When O6 Os1 Sc1 Sr2 (space group P-1) is calculated with r2SCAN meta-GGA, the E_f is -2.8 eV atom⁻¹.
We ran GGA-PBE on Be1 F4 Zn1 (space group P3_121) and found that its E_f is -2.7 eV atom⁻¹.
When MnFe2IrO8 (space group P2) is calculated with r2SCAN meta-GGA, the E_f is -1.4 eV atom⁻¹.
When Ca3MgSi2O8 (space group P21/c) is calculated with r2SCAN meta-GGA, the E_f is -3.3 eV atom⁻¹. Experimentally, it has a formation enthalpy of -4567.7 kJ/mol (merwinite, 298 K).
When KOH·2H2O (space group Pmm2) is calculated with r2SCAN meta-GGA, the E_f is -1.2 eV atom⁻¹. In experiments on KOH(H2O)2 (phase not stated), the formation enthalpy is -251.2 kcal/mol (298.15 K).
When beta-NiO(OH) (space group C2/m) is calculated with r2SCAN meta-GGA, the E_f is -1.1 eV atom⁻¹. In experiments on NiO(OH) (phase not stated), the formation enthalpy is -391.2 kJ/mol, or -1.014 eV/atom (298 K).
When double perovskite Ba2MgTeO6 is calculated with r2SCAN meta-GGA, the E_f is -2.5 eV atom⁻¹.
We ran r2SCAN meta-GGA on Cs2AgCuCl5 (space group P4/mmm) and found that its E_f is -1.4 eV atom⁻¹.
When Au1 Br4 In1 (space group C2/c) is calculated with GGA-PBE, the E_f is -0.6 eV atom⁻¹.
We ran r2SCAN+rVV10 on F7 La1 Mo1 (space group Pmmn) and found that its E_f is -3.5 eV atom⁻¹.
When CrVS3 (space group P-31c) is calculated with r2SCAN meta-GGA, the E_f is -1.1 eV atom⁻¹.
We ran r2SCAN+D4 on Ge1 H4 (space group P2_12_12_1) and found that its E_f is 0.1 eV atom⁻¹.
We ran r2SCAN+U on O4 Pu1 V1 (space group I4_1/a) and found that its E_f is -3.0 eV atom⁻¹.
When Bi1 Mn2 Na1 O6 (space group R-3) is calculated with r2SCAN meta-GGA, the E_f is -1.8 eV atom⁻¹.
When As1 La4 Te3 (space group P6_3/mmc) is calculated with r2SCAN meta-GGA, the E_f is -1.8 eV atom⁻¹.
When Mn3 Na1 O6 Sb1 (space group C2) is calculated with r2SCAN+U, the E_f is -1.9 eV atom⁻¹.